hydroxylated m-HfO2(-111) slab with 2.3 singly coordinated and 2.3 bridge-bonded OH groups per nm² of surface, C atom (in C6H16HfN2; bonded to 2 H, N and C; C-N 1.49 Å, C-C 1.53 Å) of the adsorbed product of the step O-H* + O-Hf(NEtMe)3* → (O)2Hf(NEtMe)2* + HNEtMe (earlier: Hf(NEtMe)4 binds at O-H and loses NEtMe as HNEtMe), coverage = 0.76/nm2; PBEsol ΔSCF on r2SCAN+rVV10 geometries (remark: its lab check passed, but had no case like this; the product may have lower forms); binding energy E_b of the carbon 1s level with respect to the vacuum level of the surface without adsorbates (calibrated to one measured line): 289.89 eV
Ir(111), with a quarter layer of O in fcc hollows (2×2), C atom (in C2H5Ga; bonded to 3 H and C) of reacted GaEt3 (split into C2H5Ga (on Ir and O), C2H5 (on O) and C2H5 (on Ir)), coverage 0.98 per nm²; r2SCAN ΔSCF on r2SCAN+rVV10 geometries (remark: its lab check passed, but had no case like this; other products may be lower); binding energy E_b of the carbon 1s level with respect to the Fermi energy after calibration to one experimental line: 284.03 eV
hydroxylated α-Al2O3(0001) surface with 15.3 bridging OH groups per nm², C atom (in C7H9Ru; bonded to 3 H and C) of the adsorbed product of the step O-H* + Ru(EtCp)2 → O-Ru(EtCp)* + EtCpH, coverage = 0.73/nm2; HSE06 ΔSCF on r2SCAN+rVV10 geometries (remark: its lab check passed, but had no case like this; the product may have lower forms); binding energy E_b of the carbon 1s level with respect to the vacuum level of the surface without adsorbates (calibrated to one measured line): 289.31 eV
amorphous SiO2 with a surface OH density of 4.1 nm⁻², C atom (in C7H20NSi, which has no bond to the surface; bonded to 2 H, N and C; one of 2 alike) of reacted SiMe3(NEt2) (turned into C7H20NSi (with H from the slab, with no bond to the surface)), coverage = 0.69/nm2; r2SCAN ΔSCF on r2SCAN+rVV10 geometries (remark: its lab check passed, but had no case like this; one small patch, and a learned potential made the glass; the surface is metastable, as it has a lower form; other products may be lower); binding energy E_b of the carbon 1s level with respect to the vacuum level of the surface without adsorbates (calibrated to one measured line): 292.08 eV
clean Si(100)-p(2×2) with buckled dimers, C atom (bonded to 2 O and C, and to Si of the surface) of intact adsorbed EtCOOH, coverage = 0.85/nm2; HSE06 ΔSCF on r2SCAN+rVV10 geometries; binding energy E_b of the carbon 1s level with respect to the vacuum level of the surface without adsorbates (calibrated to one measured line): 291.65 eV
pristine (-111) facet of m-ZrO2, C atom (in C2H3O2; bonded to 2 O and C) of reacted acetic acid (split into C2H3O2 (on Zr) and H (on O)), coverage = 0.75/nm2; PBEsol ΔSCF on r2SCAN+rVV10 geometries (remark: its lab check passed, but had no case like this; other products may be lower; less sure, as electrons probably drifted into a level that the hole pulls down); binding energy E_b of the carbon 1s level with respect to the vacuum level of the surface without adsorbates (calibrated to one measured line): 293.74 eV
clean surface of InGaZnO4 in the amorphous phase, C atom (in C2H5S; bonded to 3 H and C) of reacted EtSH (split into C2H5S (on Zn) and H (on O)), coverage = 0.86/nm2; r2SCAN ΔSCF on r2SCAN+rVV10 geometries (remark: its lab check passed, but had no case like this; one small patch, and a learned potential made the glass; other products may be lower); binding energy E_b of the carbon 1s level with respect to the vacuum level of the surface without adsorbates (calibrated to one measured line): 290.75 eV
adsorbate-free CoSi2(111) cut to expose an intact Si-Co-Si sandwich layer, C atom (in C2H5; bonded to 3 H and C) of reacted ZnEt2 (split into C2H5Zn (on Co and Si) and C2H5 (on Si)), coverage = 0.91/nm2; PBEsol ΔSCF on r2SCAN+rVV10 geometries (remark: its lab check passed, but had no case like this; other products may be lower); binding energy E_b of the carbon 1s level with respect to the Fermi energy after calibration to one experimental line: 283.91 eV
bare Ru(0001) surface, C atom (in C2H6FSi; bonded to 3 H and Si; one of 2 alike) of reacted SiMe3F (split into C2H6FSi (on Ru) and CH3 (on Ru)), coverage = 0.99/nm2; r2SCAN ΔSCF on r2SCAN+rVV10 geometries (remark: its lab check passed, but had no case like this; other products may be lower); binding energy E_b of the carbon 1s level with respect to the Fermi energy after calibration to one experimental line: 283.73 eV
O-covered Mo(110) (0.50 ML, threefold sites, 2×1), C atom (in C5H7O2; bonded to O and 2 C; one of 2 alike) of reacted acetylacetone (enol) (split into C5H7O2 (on Mo) and H (on Mo)), coverage = 0.89/nm2; PBEsol ΔSCF on r2SCAN+rVV10 geometries (remark: its lab check passed, but had no case like this; other products may be lower); binding energy E_b of the carbon 1s level with respect to the Fermi energy after calibration to one experimental line: 285.46 eV
RuAl(110) (clean surface), C atom (in C5H5; bonded to H and 2 C, and to Ru of the surface; one of 5 alike) of reacted MgCp2 (split into C5H5Mg (on Al and Ru) and C5H5 (on Ru)), coverage = 1.00/nm2; r2SCAN ΔSCF on r2SCAN+rVV10 geometries (remark: its lab check passed, but had no case like this; other products may be lower); binding energy E_b of the carbon 1s level with respect to the Fermi energy after calibration to one experimental line: 284.33 eV
bare TiSi2 (001) substrate (C54 phase), C atom (in C2H6NSn; bonded to 3 H and N, and to Ti of the surface) of reacted Sn(NMe2)4 (split into C2H6NSn (on Si and Ti), 2 × C2H6N (on Ti) and C2H6N (on Si)), coverage = 0.64/nm2; RPBE ΔSCF on r2SCAN+rVV10 geometries (remark: its lab check passed, but had no case like this; the thin slab distorts; the surface is metastable, as it has a lower form; other products may be lower); binding energy E_b of the carbon 1s level with respect to the Fermi energy after calibration to one experimental line: 285.72 eV